Computed values

A slab model of the (110) surface of AgPdSr2 (about 13 Å thick, with Cu for the outermost Ag) was studied in HSE06 hybrid DFT, where its work function Φ equals 2.44 eV. Within r2SCAN meta-GGA, neutral interstitial oxygen in Pt7Sc [Fm-3m] (32-atom cell) is found to have a largest atomic shift in the host crystal of 0.290 angstrom. Sn2In3RhSc3(10-10) surface [P-62m] (6.3 Å film) was studied in HISS (remark: doubtful: it includes the strain energy of another functional's geometry), where its surface energy equals 0.92 J/m2. Within N12, a neutral vacancy on the gallium sublattice (11-fold site) in Ga8Pt6Si [R-3] (30-atom cell, from the pure elements) (remark: doubtful: it includes the strain energy of another functional's geometry) is found to have a defect formation enthalpy ΔH_f of 1.36 eV. SnGaBaSb3 [P21/m] was studied in DFT (PBEsol), where its lowest ω_opt(Γ) (< 0 if imaginary) equals 30.89 cm-1. Within DFT (PBEsol), Al3Ga2PSb2As2 [C2] (remark: doubtful: it relaxed to a cell whose proportions differ from the given one's by over 8%) is found to have an atomic volume of 24.6 Å3/atom. Within DFT (PBEsol), molybdenum-site tantalum in molybdenum phosphide [P3m1] (1 in 18) is found to have a substitutional energy of -0.30 eV. A neutral vacancy on the platinum sublattice (site 5 of 5) in PdPt14W [P4/mmm] (32-atom cell) was studied in HSEsol, where its average DOS within approximately ±0.4 eV of the Fermi level equals 0.836 states/eV per atom.